Relaxed structures from a DFT study of these cases, among others:
- the reaction OH(surface) + HF(g) → F(surface) + H2O(g) on a rearranged form of amorphous InGaZnO4 with OH, after replacing 0.9 OH per nm² by F
- the reaction OH(surface) + 1/2 F2(g) → F(surface) + 1/2 O2(g) + 1/2 H2(g) on a rearranged form of amorphous InGaZnO4 with OH, after replacing 0.9 OH per nm² by F
- the reaction OH(surface) + HF(g) → F(surface) + H2O(g) on a rearranged form of amorphous InGaZnO4 with OH, after replacing 1.7 OH per nm² by F
- the reaction OH(surface) + 1/2 F2(g) → F(surface) + 1/2 O2(g) + 1/2 H2(g) on a rearranged form of amorphous InGaZnO4 with OH, after replacing 1.7 OH per nm² by F
- the removal of one surface atom as ZnF2(g) on a rearranged form of amorphous InGaZnO4 with OH, after replacing 1.7 OH per nm² by F
- the reaction OH(surface) + HF(g) → F(surface) + H2O(g) on a rearranged form of amorphous InGaZnO4 with OH, after replacing 3.4 OH per nm² by F
- the reaction OH(surface) + 1/2 F2(g) → F(surface) + 1/2 O2(g) + 1/2 H2(g) on a rearranged form of amorphous InGaZnO4 with OH, after replacing 3.4 OH per nm² by F
- the removal of one surface atom as InF3(g) on a rearranged form of amorphous InGaZnO4 with OH, after replacing 3.4 OH per nm² by F

They can include metastable forms and reference structures, such as a clean host or a free molecule. Learned potentials proposed many of the starting structures, and made any amorphous part.

The surface at one coverage (FGa12H13In12O54Zn12), relaxed in r2SCAN+rVV10 with the first 49 atoms held:
104
Lattice="10.829 0 0 0.3179 10.7511 0 0 0 32" pbc="T T F"
H 6.159 1.301 2.038
H 9.985 6.903 2
O 6.706 1.677 2.732
H 1.831 8.44 2.737
O 10.09 6.826 2.95
O 8.868 9.608 3.05
H 6.772 5.285 3.134
O 2.513 8.651 3.381
H 3.297 10.146 3.561
Zn 3.717 7.121 3.902
Zn 6.086 3.032 4.03
O 6.423 4.947 3.963
O 2.601 5.678 4.016
In 7.698 0.346 4.124
Zn 0.766 6.134 4.088
Ga 9.493 8.29 4.071
O 3.888 10.652 4.162
O 5.386 7.717 4.442
O 4.489 2.702 5.114
O 0.259 7.92 5.051
O 1.716 3.176 5.243
Zn 1.709 9.127 5.236
Ga 4.83 9.322 5.173
O 7.258 2.042 5.269
In 2.622 1.39 5.402
H 9.552 5.044 5.396
O 10.501 5.272 5.447
O 6.345 10.305 5.376
O 8.415 7.617 5.45
In 3.377 4.463 5.578
In 6.727 6.307 5.645
O 9.246 10.389 5.787
O 0.994 0.127 5.881
O 3.435 8.629 6.243
In 5.629 1.426 6.6
O 8.09 4.944 6.619
O 4.987 5.459 6.582
Ga 10.218 0.599 6.681
O 9.913 2.411 6.734
Zn 8.079 2.971 6.749
In 10.23 7.105 6.838
In 7.68 9.351 6.783
In 0.573 3.853 6.89
O 3.678 0.929 7.12
O 2.184 5.177 7.183
Zn 4.381 7.154 7.381
O 6.287 7.765 7.385
O 6.467 2.804 7.964
Zn 2.419 8.977 7.968
O 0.558 8.541 7.812
O 6.61 0.115 8.004
O 1.442 2.16 8.116
Zn 5.846 4.631 8.197
O 10.421 5.455 8.213
O 8.778 8.278 8.446
O 9.828 0.307 8.511
Ga 2.879 1.172 8.745
Ga 8.835 4.886 8.923
O 3.318 7.406 8.908
Ga 7.118 7.523 9.038
Ga 10.286 9.302 9.108
In 2.435 5.424 9.245
O 7.207 5.713 9.24
O 8.806 3.016 9.312
In 7.33 1.435 9.407
In 10.678 2.164 9.404
O 2.889 10.207 9.39
O 4.385 4.674 9.508
O 6.093 8.57 10.136
O 3.566 1.965 10.243
Zn 4.162 8.657 10.184
O 1.059 3.906 10.316
Ga 4.723 3.33 10.678
O 11.015 9.172 10.745
O 7.924 0.05 10.87
O 6.464 2.796 10.883
O 9.238 5.022 10.892
O 0.366 1.192 11.138
O 1.759 6.211 11.094
Zn 1.841 10.206 11.198
H 2.025 7.112 11.387
Ga 7.138 9.432 11.413
Ga 0.247 5.182 11.573
Ga 7.845 3.721 11.686
O 2.983 8.584 11.718
In 1.984 2.485 11.764
Zn 9.483 0.587 11.949
O 8.269 8.06 11.853
Ga 8.486 6.295 12.229
O 3.765 3.645 12.281
Zn 10.265 8.368 12.306
O 8.937 2.449 12.482
H 3.692 4.568 12.544
F 5.852 9.985 12.523
O 2.465 0.629 12.618
H 3.44 8.738 12.552
H 3.418 0.474 12.666
O 7.266 5.09 12.721
H 9.753 2.885 12.792
O 10.284 6.486 12.752
O 0.606 3.804 12.906
O 10.258 10.033 13.303
H 0.732 4.134 13.802
H 9.859 10.088 14.173

The surface at one coverage (F2Ga12H12In12O53Zn12), relaxed in r2SCAN+rVV10 with the first 49 atoms held:
103
Lattice="10.829 0 0 0.3179 10.7511 0 0 0 32" pbc="T T F"
H 6.159 1.301 2.038
H 9.985 6.903 2
O 6.706 1.677 2.732
H 1.831 8.44 2.737
O 10.09 6.826 2.95
O 8.868 9.608 3.05
H 6.772 5.285 3.134
O 2.513 8.651 3.381
H 3.297 10.146 3.561
Zn 3.717 7.121 3.902
Zn 6.086 3.032 4.03
O 6.423 4.947 3.963
O 2.601 5.678 4.016
In 7.698 0.346 4.124
Zn 0.766 6.134 4.088
Ga 9.493 8.29 4.071
O 3.888 10.652 4.162
O 5.386 7.717 4.442
O 4.489 2.702 5.114
O 0.259 7.92 5.051
O 1.716 3.176 5.243
Zn 1.709 9.127 5.236
Ga 4.83 9.322 5.173
O 7.258 2.042 5.269
In 2.622 1.39 5.402
H 9.552 5.044 5.396
O 10.501 5.272 5.447
O 6.345 10.305 5.376
O 8.415 7.617 5.45
In 3.377 4.463 5.578
In 6.727 6.307 5.645
O 9.246 10.389 5.787
O 0.994 0.127 5.881
O 3.435 8.629 6.243
In 5.629 1.426 6.6
O 8.09 4.944 6.619
O 4.987 5.459 6.582
Ga 10.218 0.599 6.681
O 9.913 2.411 6.734
Zn 8.079 2.971 6.749
In 10.23 7.105 6.838
In 7.68 9.351 6.783
In 0.573 3.853 6.89
O 3.678 0.929 7.12
O 2.184 5.177 7.183
Zn 4.381 7.154 7.381
O 6.287 7.765 7.385
O 6.467 2.804 7.964
Zn 2.419 8.977 7.968
O 0.561 8.529 7.797
O 6.627 0.121 8.007
O 1.442 2.208 8.124
Zn 5.799 4.615 8.208
O 10.407 5.439 8.196
O 8.77 8.268 8.444
O 9.873 0.297 8.527
Ga 2.87 1.209 8.747
Ga 8.8 4.89 8.867
O 3.373 7.435 8.952
Ga 7.099 7.522 9.042
Ga 10.276 9.28 9.093
In 2.413 5.448 9.239
O 7.167 5.705 9.217
O 8.821 3.019 9.327
O 2.83 10.244 9.318
In 7.344 1.439 9.414
In 10.702 2.169 9.438
O 4.317 4.594 9.482
O 6.119 8.579 10.165
O 3.499 1.928 10.322
Zn 4.166 8.681 10.259
O 1.079 3.905 10.369
H 1.078 7.376 10.645
Ga 4.687 3.297 10.702
O 11.088 8.931 10.678
O 8.017 0.044 10.847
O 1.389 6.446 10.775
O 6.449 2.799 10.875
O 9.186 5.075 10.855
Zn 1.763 10.184 11.044
O 0.44 1.128 11.145
Ga 7.176 9.463 11.421
Ga 0.173 5.222 11.525
Ga 7.839 3.767 11.627
O 3.196 9.159 11.84
In 1.96 2.545 11.855
O 8.296 8.114 11.924
Zn 9.486 0.649 12.005
O 3.731 3.775 12.251
Ga 8.456 6.332 12.266
O 8.971 2.511 12.412
Zn 10.271 8.392 12.383
H 3.749 9.675 12.444
F 5.951 10.127 12.515
O 7.241 5.099 12.702
H 9.757 2.972 12.772
O 10.249 6.497 12.776
O 0.53 3.891 12.901
H 4.186 3.737 13.098
F 2.263 1.099 13.209
O 10.332 10.081 13.309
H 0.624 4.257 13.787
H 0.309 10.325 13.776

The surface at one coverage (F4Ga12H10In12O51Zn12), relaxed in r2SCAN+rVV10 with the first 49 atoms held:
101
Lattice="10.829 0 0 0.3179 10.7511 0 0 0 32" pbc="T T F"
H 6.159 1.301 2.038
H 9.985 6.903 2
O 6.706 1.677 2.732
H 1.831 8.44 2.737
O 10.09 6.826 2.95
O 8.868 9.608 3.05
H 6.772 5.285 3.134
O 2.513 8.651 3.381
H 3.297 10.146 3.561
Zn 3.717 7.121 3.902
Zn 6.086 3.032 4.03
O 6.423 4.947 3.963
O 2.601 5.678 4.016
In 7.698 0.346 4.124
Zn 0.766 6.134 4.088
Ga 9.493 8.29 4.071
O 3.888 10.652 4.162
O 5.386 7.717 4.442
O 4.489 2.702 5.114
O 0.259 7.92 5.051
O 1.716 3.176 5.243
Zn 1.709 9.127 5.236
Ga 4.83 9.322 5.173
O 7.258 2.042 5.269
In 2.622 1.39 5.402
H 9.552 5.044 5.396
O 10.501 5.272 5.447
O 6.345 10.305 5.376
O 8.415 7.617 5.45
In 3.377 4.463 5.578
In 6.727 6.307 5.645
O 9.246 10.389 5.787
O 0.994 0.127 5.881
O 3.435 8.629 6.243
In 5.629 1.426 6.6
O 8.09 4.944 6.619
O 4.987 5.459 6.582
Ga 10.218 0.599 6.681
O 9.913 2.411 6.734
Zn 8.079 2.971 6.749
In 10.23 7.105 6.838
In 7.68 9.351 6.783
In 0.573 3.853 6.89
O 3.678 0.929 7.12
O 2.184 5.177 7.183
Zn 4.381 7.154 7.381
O 6.287 7.765 7.385
O 6.467 2.804 7.964
Zn 2.419 8.977 7.968
O 0.568 8.517 7.807
O 6.621 0.121 8.002
O 1.441 2.196 8.119
Zn 5.82 4.627 8.203
O 10.405 5.435 8.203
O 8.783 8.274 8.444
O 9.866 0.287 8.522
Ga 2.863 1.186 8.74
Ga 8.811 4.879 8.903
O 3.356 7.426 8.937
Ga 7.115 7.526 9.044
Ga 10.299 9.278 9.105
In 2.414 5.451 9.234
O 7.184 5.709 9.227
O 8.813 3.001 9.314
O 2.821 10.239 9.347
In 7.329 1.436 9.411
In 10.686 2.151 9.409
O 4.341 4.642 9.504
O 6.107 8.588 10.138
Zn 4.163 8.647 10.249
O 3.508 1.948 10.287
O 1.076 3.907 10.348
Ga 4.695 3.3 10.666
H 1.138 7.375 10.682
O 0.293 8.992 10.7
O 7.973 0.041 10.847
O 1.395 6.431 10.784
O 6.441 2.795 10.889
O 9.188 5.021 10.884
O 0.386 1.139 11.142
Zn 1.835 10.229 11.164
Ga 7.161 9.436 11.418
Ga 0.179 5.204 11.537
Ga 7.811 3.745 11.692
In 1.95 2.534 11.79
O 8.304 8.059 11.796
O 3.194 9.018 11.842
Zn 9.459 0.657 11.955
F 3.729 3.721 12.212
Ga 8.454 6.306 12.262
Zn 10.257 8.349 12.295
O 8.939 2.487 12.476
H 3.754 9.47 12.489
F 5.968 9.999 12.589
O 7.232 5.102 12.729
F 2.4 0.879 12.838
H 9.72 2.938 12.847
O 10.246 6.48 12.777
O 0.612 3.874 12.902
F 10.187 10.037 13.231
H 0.776 4.237 13.779

The surface at one coverage (F6Ga12H8In12O49Zn12), relaxed in r2SCAN+rVV10 with the first 49 atoms held:
99
Lattice="10.829 0 0 0.3179 10.7511 0 0 0 32" pbc="T T F"
H 6.159 1.301 2.038
H 9.985 6.903 2
O 6.706 1.677 2.732
H 1.831 8.44 2.737
O 10.09 6.826 2.95
O 8.868 9.608 3.05
H 6.772 5.285 3.134
O 2.513 8.651 3.381
H 3.297 10.146 3.561
Zn 3.717 7.121 3.902
Zn 6.086 3.032 4.03
O 6.423 4.947 3.963
O 2.601 5.678 4.016
In 7.698 0.346 4.124
Zn 0.766 6.134 4.088
Ga 9.493 8.29 4.071
O 3.888 10.652 4.162
O 5.386 7.717 4.442
O 4.489 2.702 5.114
O 0.259 7.92 5.051
O 1.716 3.176 5.243
Zn 1.709 9.127 5.236
Ga 4.83 9.322 5.173
O 7.258 2.042 5.269
In 2.622 1.39 5.402
H 9.552 5.044 5.396
O 10.501 5.272 5.447
O 6.345 10.305 5.376
O 8.415 7.617 5.45
In 3.377 4.463 5.578
In 6.727 6.307 5.645
O 9.246 10.389 5.787
O 0.994 0.127 5.881
O 3.435 8.629 6.243
In 5.629 1.426 6.6
O 8.09 4.944 6.619
O 4.987 5.459 6.582
Ga 10.218 0.599 6.681
O 9.913 2.411 6.734
Zn 8.079 2.971 6.749
In 10.23 7.105 6.838
In 7.68 9.351 6.783
In 0.573 3.853 6.89
O 3.678 0.929 7.12
O 2.184 5.177 7.183
Zn 4.381 7.154 7.381
O 6.287 7.765 7.385
O 6.467 2.804 7.964
Zn 2.419 8.977 7.968
O 0.557 8.529 7.839
O 6.6 0.11 7.996
O 1.425 2.168 8.115
Zn 5.843 4.63 8.199
O 10.423 5.443 8.204
O 8.777 8.27 8.431
O 9.825 0.316 8.513
Ga 2.861 1.18 8.734
Ga 8.838 4.889 8.918
O 3.336 7.418 8.914
Ga 7.118 7.52 9.049
Ga 10.26 9.305 9.1
In 2.43 5.446 9.241
O 7.209 5.705 9.243
O 8.782 3.01 9.333
In 7.317 1.403 9.414
In 10.67 2.189 9.412
O 2.874 10.219 9.375
O 4.369 4.662 9.508
O 6.088 8.573 10.13
Zn 4.171 8.65 10.215
O 3.518 1.97 10.251
O 1.082 3.919 10.328
Ga 4.715 3.307 10.653
O 10.926 9.301 10.781
O 8.231 10.737 10.842
O 6.439 2.766 10.866
O 9.266 4.985 10.889
O 1.551 6.376 10.915
O 0.407 1.198 11.128
Zn 1.857 10.227 11.15
H 1.978 7.139 11.357
Ga 7.159 9.361 11.445
Ga 7.868 3.698 11.59
Ga 0.264 5.176 11.599
O 8.311 7.957 11.713
O 2.971 8.677 11.734
Zn 9.567 0.393 11.801
In 1.982 2.505 11.765
F 8.924 2.341 12.21
F 3.748 3.665 12.215
Ga 8.492 6.231 12.267
Zn 10.284 8.271 12.259
F 2.453 0.695 12.616
H 3.44 8.882 12.553
F 5.936 9.797 12.635
O 7.3 4.988 12.712
O 10.285 6.436 12.783
F 0.872 3.925 12.909
F 10.099 9.93 13.276

The surface at one coverage (F8Ga12H6In12O47Zn12), relaxed in r2SCAN+rVV10 with the first 49 atoms held:
97
Lattice="10.829 0 0 0.3179 10.7511 0 0 0 32" pbc="T T F"
H 6.159 1.301 2.038
H 9.985 6.903 2
O 6.706 1.677 2.732
H 1.831 8.44 2.737
O 10.09 6.826 2.95
O 8.868 9.608 3.05
H 6.772 5.285 3.134
O 2.513 8.651 3.381
H 3.297 10.146 3.561
Zn 3.717 7.121 3.902
Zn 6.086 3.032 4.03
O 6.423 4.947 3.963
O 2.601 5.678 4.016
In 7.698 0.346 4.124
Zn 0.766 6.134 4.088
Ga 9.493 8.29 4.071
O 3.888 10.652 4.162
O 5.386 7.717 4.442
O 4.489 2.702 5.114
O 0.259 7.92 5.051
O 1.716 3.176 5.243
Zn 1.709 9.127 5.236
Ga 4.83 9.322 5.173
O 7.258 2.042 5.269
In 2.622 1.39 5.402
H 9.552 5.044 5.396
O 10.501 5.272 5.447
O 6.345 10.305 5.376
O 8.415 7.617 5.45
In 3.377 4.463 5.578
In 6.727 6.307 5.645
O 9.246 10.389 5.787
O 0.994 0.127 5.881
O 3.435 8.629 6.243
In 5.629 1.426 6.6
O 8.09 4.944 6.619
O 4.987 5.459 6.582
Ga 10.218 0.599 6.681
O 9.913 2.411 6.734
Zn 8.079 2.971 6.749
In 10.23 7.105 6.838
In 7.68 9.351 6.783
In 0.573 3.853 6.89
O 3.678 0.929 7.12
O 2.184 5.177 7.183
Zn 4.381 7.154 7.381
O 6.287 7.765 7.385
O 6.467 2.804 7.964
Zn 2.419 8.977 7.968
O 0.565 8.516 7.844
O 6.602 0.114 7.993
O 1.442 2.189 8.13
Zn 5.832 4.631 8.203
O 10.414 5.436 8.203
O 8.783 8.275 8.421
O 9.851 0.304 8.501
Ga 2.873 1.183 8.738
Ga 8.811 4.873 8.877
O 3.327 7.4 8.925
Ga 7.127 7.533 9.066
Ga 10.268 9.3 9.104
In 2.42 5.455 9.234
O 7.2 5.711 9.235
O 8.794 2.996 9.262
In 7.319 1.41 9.413
In 10.661 2.161 9.386
O 2.895 10.218 9.373
O 4.362 4.68 9.521
Zn 4.18 8.647 10.202
O 6.094 8.59 10.152
O 3.531 1.974 10.254
O 1.163 3.977 10.335
Ga 4.717 3.317 10.656
F 1.299 6.497 10.737
O 10.976 9.343 10.769
O 8.298 10.724 10.774
O 6.444 2.78 10.865
O 9.236 4.924 10.873
O 0.407 1.246 11.126
Zn 1.89 10.254 11.157
Ga 7.232 9.36 11.431
Ga 0.218 5.137 11.547
O 8.38 7.921 11.547
Ga 7.844 3.696 11.647
F 3.045 8.776 11.706
Zn 9.592 0.383 11.803
In 1.998 2.516 11.771
F 8.897 2.323 12.224
F 3.759 3.676 12.221
Ga 8.501 6.24 12.221
Zn 10.385 8.23 12.193
F 2.441 0.699 12.598
O 7.308 5.023 12.733
O 10.306 6.408 12.727
F 6.224 9.867 12.76
F 0.848 3.925 12.885
F 10.079 9.867 13.234
